r2SCAN gives gadolinium titanium niobate (GdTiNbO6) (Pna2_1, no. 33) a bulk modulus B0 of 185 GPa.
r2SCAN predicts that K2Cr3S6 (C2/m) has a bulk modulus B0 of 50 GPa.